Simulation summary

HSE run on interstitial-type O defect near the boundary of non-crystalline La2O3 on non-crystalline SiO2, 3.2 Å from interface 1 in a-La2O3, coordinated by 4 La and 1 O in the +2 charge state and by 4 La in the -2 charge state (remark: one site in one model; a metastable level; includes a wider rearrangement of the stack; the defect moves or rebonds away from this site; not converged with the cell's size; this method missed its lab check; includes rebonding) finished: Franck–Condon (vertical) transition level from charge +1 to 0, above Ev of a-La2O3 = 3.15 eV, lattice relaxation energy following the vertical +1 → 0 transition = 2.06 eV, 1D configuration coordinate offset ΔQ, charge states +1/0 = 20.0 amu^½ Å
HSE run on near-interface oxygen vacancy in a-La2O3/a-HfO2, a-La2O3 side, 5.7 Å from interface 1, site with 4 La nearest neighbors (remark: one site in one model; a metastable level; the glass itself may hold the carrier; a lower electronic state wasn't relaxed; not converged with the cell's size; this method missed its lab check; includes rebonding) finished: Franck–Condon (vertical) transition level from charge -1 to 0, above Ev of a-La2O3 = 3.58 eV, lattice relaxation energy following the vertical -1 → 0 transition = 0.52 eV, 1D configuration coordinate offset ΔQ, charge states 0/-1 = 16.3 amu^½ Å